First-principles data

According to PBE, TbMg2 (P6/mmm) has a mass per unit volume of 4.39 g/cm3, a decomposition energy (negative if stable) of 11 meV/atom and a density of states at the Fermi energy of 0.72 per eV per atom.

At the HSE06 level, Sn3Ge2Sb2Te8 (P-3m1) shows a computed electronic band gap of 0.5 eV.

According to r2SCAN, ZrPdAl (P-62m) has a mass per unit volume of 7.03 g/cm3, a decomposition energy (negative if stable) of -24 meV/atom, a crystal binding energy relative to isolated atoms of 5.26 eV/atom and a density of states at the Fermi energy of 0.30 per eV per atom.

At the r2SCAN level, YBO3 (P212121) shows a mass per unit volume of 4.81 g/cm3, a decomposition energy (negative if stable) of 89 meV/atom and a crystal binding energy relative to isolated atoms of 7.06 eV/atom.

According to PBE, CsGdSe2 (R-3m) has a computed lowest direct bandgap of 1.52 eV.

According to r2SCAN+U, CsCuO2 (Cmcm) has a net spin moment of 0.0 Bohr magnetons per atom.

At the Slack's formula on r2SCAN's elastic constants level, CuAlSnS4 (Imma) shows a phonon thermal conductivity at T = 300 K (Slack model) of 5.3 W/m-K.

According to PBEsol+DMFT at 600 K with U = 3.5 eV and a fixed double counting, Rh2CoGe (I4/mmm) (u: 3.5, double counting: fixed, kelvin: 600) has a proportion of states on the magnetic ions at the poorer edge of the DMFT band gap, defined as 0 if the gap is absent or set by a broad band of 0.0 %.

At the r2SCAN level, CsTbS2 (R-3m) (remark: 4f moments left out) shows a net spin moment of 0.0 Bohr magnetons per atom.

According to PBE, NaCaBi (Pnma) has an average volume per atom of 31 Å³ per atom.

According to r2SCAN+U+rVV10, CsFeTiO4 (F-43m) has an average volume per atom of 22 Å³ per atom.

At the r2SCAN+D4 level, γ-CuI (F-43m) shows a mass per unit volume of 5.88 g/cm3. In the lab, it shows a density of 5.67 g/cm³ (marshite).

According to r2SCAN, CaAu5 (F-43m) has an average volume per atom of 20 Å³ per atom.

At the r2SCAN+rVV10 level, Ni2In-type Rb2S shows a computed electronic band gap of 2.7 eV.

At the r2SCAN+U+rVV10 level, MoCl3 (Pnna) shows a computed lowest direct bandgap of 3.19 eV.

According to HSE06 with spin-orbit coupling, BIBO (BiB3O6) has a minimum direct gap minus fundamental gap from HSE06 with spin-orbit coupling of 0.14 eV and a decrease in the HSE06 bandgap on including SOC of 0.48 eV.

At the r2SCAN+U level, NaNiCo2O6 (C2/m) shows an average volume per atom of 12 Å³ per atom.

According to r2SCAN+rVV10, MgPt(CN)6 (Fm-3m) has a shear modulus G of 16 GPa and an E of 44 GPa.

According to r2SCAN+U, MnSiO3 (C2/c) has a mass per unit volume of 3.75 g/cm3 and a decomposition energy (negative if stable) of 0 meV/atom. Experiment gives MnSiO3 (P-1) a density of 3.72 g/cm³ (298 K).

According to r2SCAN, Li2LuCuCl6 (P-31c) has an E_f of -1.9 eV/atom.

At the r2SCAN level, FePdCu (Imm2) shows a mass per unit volume of 9.64 g/cm3, a decomposition energy (negative if stable) of 49 meV/atom, a crystal binding energy relative to isolated atoms of 4.28 eV/atom and a density of states at the Fermi energy of 0.50 per eV per atom.

At the r2SCAN+rVV10 level, KIF (I4/mmm) shows an E_f of -1.9 eV/atom.

According to rev-vdW-DF2, POI2Br (P-1) has a mass per unit volume of 3.82 g/cm3 and a decomposition energy (negative if stable) of 91 meV/atom.

At the r2SCAN+rVV10 level, BiOCl (P4/ncc) shows an E_f of -1.5 eV/atom. As measured, BiOCl (tetragonal, P4/nmm) has a formation enthalpy of -366.9 kJ/mol (298 K).